| Crystal | Space group | Case | Method | Remark | Result |
|---|---|---|---|---|---|
| amorphous In-Ga-Zn-O (In:Ga:Zn = 1:2:1) | - | O atom (bonded to 1 In, 1 Ga and 2 Zn at 1.82 to 2.17 Å), pristine structure from quench run 6 | r²SCAN with semicore states | such values missed their lab check; a learned potential made the glass | nuclear quadrupole coupling constant C_Q of ¹⁷O 2.41 MHz |
| silicon | - | (Ni_i + In_Si) complex, lowest-energy configuration for each charge state | HSE | - | transition level ε(−1/0) measured from the VBM 0.68 eV; dε(0/-1)/dP, referenced to the VBM -18 meV/GPa; d(EC − ET)/dp, 0/-1 level 0 meV/GPa |
| amorphous In-Ga-Zn-O (In:Ga:Zn = 4:1:1) | - | In atom (bonded to 6 O; 3.32 Å from the defect) at an O vacancy with one H 4.1 Å away (charge -1; as H on metal; the missing O was bonded to 3 In and 1 Ga; the metals nearest to the vacant site are In at 1.6 Å, In at 1.7 Å, In at 2.5 Å, In at 3.3 Å and In at 3.4 Å) | HSE06 on r²SCAN geometries | such values missed their lab check, which had only other elements; a learned potential made the glass; it may ionize in a larger cell; metals trap two of the electrons, and in HSE06 such forms are almost never as stable as charge +1 | ¹¹⁵In quadrupole coupling C_Q (eQV_zz/h) 288 MHz |
| Ru(0001) with a (2×2) O adlayer at quarter-monolayer coverage in hcp hollows | - | band of the in-plane vibration of H bonded to three Ru (the higher in wavenumber of 2 such; one mode per cell) at the reacting site after the step Pt(MeCp)Me3 → C9H15Pt* + H* (Pt(MeCp)Me3 dissociates at a C-H bond of the ring's methyl), cell covering 1.0 square nanometres | r²SCAN+rVV10 | not checked against measurements; the product may have lower forms | surface-normal component of the infrared intensity per cell 0.0 km/mol |
| hydroxylated α-cristobalite SiO2(101) (single silanols, 4.9 OH/nm²) | - | band of the antisymmetric C-H stretch of CH3 bonded to two Al (the lower in wavenumber of 2 such; one mode per cell) at the reacting site after the step O-SiMe3* + Al2Me6 → O-Al2Me5* + SiMe4 (earlier: SiMe3(NMe2) binds at O-H and loses NMe2 as HNMe2), cell covering 1.6 square nanometres | rev-vdW-DF2 | not checked against measurements; the product may have lower forms | surface-normal component of the infrared intensity per cell 0.8 km/mol |
| a-Ga-Zn-O (cation ratio Ga:Zn = 5:1) | - | Ga atom (bonded to 4 O; 3.03 Å from the defect) at an O vacancy holding one H (charge +1; as H on metal; the missing O was bonded to 3 Ga; nearest metals Ga at 1.8 Å, Ga at 1.8 Å, Ga at 2.0 Å, Zn at 2.9 Å and Ga at 3.0 Å) | r²SCAN | not checked against measurements; a learned potential made the glass; without the cell's charged background, about 0.2 eV higher per unit of positive charge; with the core hole its sign may differ | Ga 1s binding energy shift in the initial-state approximation, relative to the Ga mean in the pristine film 0.14 eV; initial-state Ga 1s core-level binding energy shift relative to the same atom in the defect-free structure -0.01 eV |
| HfO2:Eu (Pca2₁, 6.25% cation-site substitution, 1.56% of O sites vacant for charge balance) | - | stress-free, single Hf30Eu2O63 special quasirandom structure, collective polarization reversal through the nonpolar tetragonal intermediate | LDA | not checked against measurements; the tetragonal structure is distorted | ferroelectric switching energy barrier 63.3 meV per formula unit; energy difference between the reversed and initial states at fixed dopant positions 23.7 meV per formula unit; ½ΔP on switching, c-axis component 51.4 μC cm⁻² |
| (La, Al) co-substituted perovskite BaTiO3 (6 La on Ba sites and 6 Al on Ti sites per 8 formula units) | - | one quasi-random cell, stress-free, space group Ama2, pseudocubic axes a ≤ b ≤ c, single domain at 0 K and fixed strain | GGA-PBEsol | the same calculation in r2SCAN+rVV10 missed its lab check | average static permittivity ⟨εs⟩ 36.6; static dielectric constant ε0 in the a direction 42.9; static permittivity εb 33.4; c-axis static dielectric constant 33.4 |
| 4H-silicon carbide | - | Fe_Si, hexagonal Si site, spin moment 4 μB in charge state 0 and 5 μB in charge state -1 | DD-r²SCAN | - | configuration coordinate displacement ΔQ for the 0/-1 transition 0.62 amu^½ Å; maximum atomic displacement between charge states 0 and -1 0.05 Å |
| substitutional tungsten (W_Ga) near the interface in an amorphous HfO2-on-InGa3Zn2O8 stack, both layers amorphous | - | d = 0.9 Å from interface 2 into a-InGa3Zn2O8, local coordination 4 × O | HISS | one site in one model; includes a wider rearrangement of the stack; not converged with the cell's size | U_eff (q = +2) 1.11 eV |
| orthorhombic (Pca2_1) Hf0.5Zr0.5O2(001) ferroelectric capacitor with Ti-terminated TiN(111) electrodes at zero bias | - | 8 cation planes thick, ordered alloy, rock-salt TiN strained to fit the film, abrupt single-domain model, polarization counted from cubic fluorite, with W in place of all the outermost cations and 1 O added for each outermost cation at its top interface, polarized away from the top interface | RPBE on r²SCAN+rVV10 geometries | not checked against measurements; the film became distorted at an interface | out-of-plane E-field in the film (negative if depolarizing) -9.5 MV/cm |
| hydroxylated monoclinic HfO2(-111) surface (2.3 terminal OH/nm², 2.3 bridging OH/nm²) | - | surface Hf atom (bonded to 6 O, and to N of the adsorbate; 1.8 Å below the adsorbate-free surface's top heavy atom; one of 2 alike) beside the adsorbed product of the step O-H* + ZrCp(NMe2)3 → O-Zr(C5H5)(NMe2)2* + HNMe2, adsorbate coverage of 0.76 per nm² | r²SCAN+rVV10 | the product may have lower forms | shortest Hf–O bond length 2.10 Å; longest Hf-O bond distance 2.27 Å; interatomic distance of the Hf-N bond (substrate to adsorbate) 2.36 Å |
| amorphous In-Ga-Zn oxide (In:Ga:Zn = 2:1:1) | - | O atom (bonded to 1 In and 2 Ga; 3.30 Å from the defect) at an O vacancy with one H 2.6 Å away (charge -1; as H on metal; the missing O was bonded to 3 In; the metals nearest to the vacant site are In at 1.7 Å, In at 1.8 Å, In at 2.3 Å, In at 3.1 Å and Ga at 3.4 Å) | r²SCAN | such values missed their lab check; a learned potential made the glass; it may ionize in a larger cell; metals trap two of the electrons, and in HSE06 such forms are almost never as stable as charge +1 | nuclear quadrupole coupling constant C_Q of ¹⁷O 4.50 MHz; quadrupolar asymmetry parameter ηQ 0.54 |
| TiO2 (anatase, 8 f.u.) with Ti partially replaced by 1 Pb and 2 Ta | - | most favorable arrangement found, P2 symmetry, no external stress, a ≤ b in the ideal anatase frame | LDA | the same calculation in r2SCAN+rVV10 missed its lab check; functionals disagree on how polar it is; one mode may be slightly unstable | relative contribution of the soft mode to the lattice dielectric constant along a 0.20; b-axis soft-mode contribution normalized to the b-axis ionic dielectric constant 0.20 |
| adsorbate-free Ir(111) surface | - | ordered monolayer of the alcohol C12H26O (R-OH → RO* + ½ H2, R = dodecyl), grafting density 4.49 molecules/nm², 2 per simulation cell | rev-vdW-DF2 | this kind of calculation missed its lab check | adlayer thickness from the outermost atom of the uncoated surface to that of the adsorbates, disregarding hydrogen 13.8 Å |
| reaction Ti(CH3CH(CH3)O)4(g) + (CH3)2NNH2(g) → TiN(s) + 3 CH3C(CH3)O(g) + CH3CH2CH3(g) + HN(CH3)2(g) + 1/2 H2(g) + H2O(g) | - | - | optB88-vdW//rev-vdW-DF2 | this method missed its lab check, putting depositions too far uphill | reaction energy without zero-point or thermal corrections 1.38 eV; thermodynamic driving force as ΔG of reaction at 200 °C, each gas at 1 bar -2.50 eV; thermodynamic driving force as ΔG of reaction at 300 °C, each gas at 1 bar -3.22 eV; thermodynamic driving force as ΔG of reaction at 400 °C, each gas at 1 bar -3.92 eV |
| ordered Hf0.5Zr0.5O2 | Pc | Ag_Hf, polar orthorhombic phase, Hf and Zr in alternate (001) planes, charge -2, spin 1/2, about C1 symmetry, nucleus: O with 2 Zr at 2.11 to 2.29 Å and 2 Hf at 2.15 to 2.24 Å, 4.5 Å from the atom with the most spin | r²SCAN on HSE06 geometries | - | quadrupolar coupling constant χ of oxygen-17 -1.55 MHz; Voronoi spin population of the atom 0.013 electrons |
| otherwise clean 2×1 surface of fully strained Si0.5Ge0.5(001) on Si, in-plane strain −2.0% | - | reaction AsH* → As* + H* (decomposition of an adsorbed fragment; the group's H moves to a surface Si atom that is two bonds from its site) bridging the two atoms of one dimer (Si and Si), cell cross-section 2.36 nm² parallel to the surface | r²SCAN+rVV10 | one random arrangement of the alloy | E_ZPE(TS) − E_ZPE(initial state) -0.07 eV; ZPE correction to the reaction energy 0.02 eV |
| cubic niobium carbide | Fm-3m | Bi_C | PBEsol on r²SCAN geometries | not checked against measurements; the ideal crystal is unstable in this method | solution energy of Bi relative to bulk Bi and diamond 8.71 eV |
| B–Cl bond scission of BCl* to B* + Cl* over Rh(100) | - | - | harmonic transition-state theory on rev-vdW-DF2 | this method missed its lab check on barriers; the saddle has no imaginary mode on a rigid slab | log10(kf/s⁻¹) at 200 °C 9.6; log10(kf/s⁻¹) at 300 °C 10.1; log10(kf/s⁻¹) at 400 °C 10.4; lg(k_rev/s⁻¹) at 300 °C, site-normalised, unit coverages 4.3 |
| cubic scandium trialuminide | Pm-3m | H atoms dispersed at random in the lattice interstices, 12.0 per 100 host lattice sites, initially placed at the site picked by a machine-learned interatomic potential | LDA on PBEsol geometries | the interstitials may not be on their most stable site | change in energy per interstitial if begun instead on the site that a DFT search chose -0.03 eV |
| W | Pm-3n | interstitial B, most stable site, B next to 7 W | r²SCAN | - | ħω_min of the three B normal modes (frozen host) 47 meV; B vibrational energy ħω (middle of three modes, frozen host lattice) 71 meV; vibrational quantum hν of B in a rigid host (stiffest of three modes) 126 meV |
| adsorbate-free W2N(001) (tetragonal, β-Mo2N prototype) | - | ordered monolayer of the carboxylic acid C19H38O2 (R-COOH → RCOO* + ½ H2, R = octadecyl) | r²SCAN+rVV10 on rev-vdW-DF2 geometries | this kind of calculation missed its lab check | coverage Γ with the lowest energy per adsorbed molecule (3.64 or 5.46) 5.46 molecules/nm² |
| amorphous In-Zn oxide (In:Zn = 1:2) | - | Zn atom (bonded to 4 O; 3.67 Å from the defect) at an O vacancy holding one H (charge +1; as H on metal; the missing O was bonded to 1 In and 3 Zn; nearest metals Zn at 1.7 Å, Zn at 2.0 Å, Zn at 2.3 Å, In at 2.8 Å and In at 3.1 Å) | r²SCAN | such values missed their lab check; a learned potential made the glass; includes a lasting rearrangement of the glass | ⁶⁷Zn C_Q -13.5 MHz; quadrupolar asymmetry parameter ηQ 0.52 |